DFT results

1. AlMgO5P [P21/c]: PBEsol theoretical band gap 5.08 eV
2. NbS8TaW2, two-dimensional (2D) nanosheet: r²SCAN work function 6.04 eV
3. Li2TaNbN4 [C2/m], (010) surface, 7.6 Å film: LDA surface energy 2.42 J/m²
4. N3Nb2Ta [Amm2]: r²SCAN lattice constant a 2.881 Å, lattice constant b 2.949 Å, lattice constant c 15.32 Å
5. AuPdSn8(010) [C222], 5.9 Å thick film: r²SCAN (remark: doubtful) density of states within about 0.2 eV of the Fermi level 0.170 states/eV per atom
6. ordered Ge0.75Si0.25O2 [C2], neutral Ge(i) center, 24 atoms/cell: PBE largest shift of a host atom 1.650 Å
7. CdS2Se2Zn3 [P3m1], neutral V(Cd) center, 32 atoms/cell: PBEsol mean outward shift of the defect site's first shell of neighbours -0.302 Å, largest shift of a host atom 0.363 Å
8. ordered Hf0.5Ti0.5Si2 [F222], Nb(Hf) center, site fraction 1/6: PBE substitution energy -0.32 eV
9. MoSeTe [P-6m2], Sb(Te) center, site fraction 1/8: r2SCANh (remark: doubtful: the k-mesh, or the interpolation on it, may be too coarse) net spin moment of the cell 0.000 μB, largest spin moment on one atom 0.000 μB
10. V2MoRu [Fm-3m], neutral Mo vacancy, 32-atom cell: r²SCAN mean outward shift of the defect site's first shell of neighbours -0.051 Å, largest shift of a host atom 0.051 Å
11. Pd [Fm-3m], Pt substituting for Pd, 1 in 27: optB88-vdW (remark: doubtful: it includes the strain energy of another functional's geometry) substitution energy -0.10 eV
12. AuCd2CuPb2(110) [F222], 9.5 Å thick film: revPBE+D3(BJ) work function 3.85 eV
13. güggenite (Cu2MgO3), (100) surface, 8.1 Å thick film: PBE surface energy 0.69 J/m²
14. ordered Hf0.75Zr0.25O2 [Pmm2], neutral V(Hf) center (site 2 of 2), 24 atoms/cell: PBEsol theoretical gap between filled and empty levels 0.000 eV
15. AlAs4Ga5P2 [P1]: r²SCAN (remark: doubtful: it includes the strain energy of another functional's geometry) formation energy -0.50 eV per atom
16. ordered TiSi0.75Ge0.25 [Pmmm]: WC density of states within about 0.4 eV of the Fermi level 0.619 states/eV per atom
17. GaSbTi(100) [Fdd2], 4.0 Å thick film: rev-vdW-DF2 density of states within about 0.2 eV of the Fermi level 0.608 states/eV per atom
18. Cs2MoTlF6 [Fm-3m], (110) surface, 10.1 Å film: LDA ionization potential 3.02 eV
19. CdO6Sn5 [Pm]: r2SCAN+rVV10 density of states within about 0.4 eV of the Fermi level 0.082 states/eV per atom
20. Ge4SSeTe2 [Pmm2]: rev-vdW-DF2 theoretical band gap 0.21 eV
21. titania (anatase): HSE06 theoretical smallest direct gap 3.919 eV [lab value: smallest direct gap 3.5 eV (anatase)]
22. ordered ZrS1.5Se0.5 [P3m1]: r2SCAN+rVV10 (remark: doubtful) density of states within about 0.4 eV of the Fermi level 0.165 states/eV per atom
23. iron, (001)-oriented film, film thickness ~7 Å: PBE net magnetic moment 2.66 μB per atom
24. ReO3-type aluminum trifluoride: PBEsol (remark: doubtful) hole mass (harmonic mean over directions) 2.224 m_e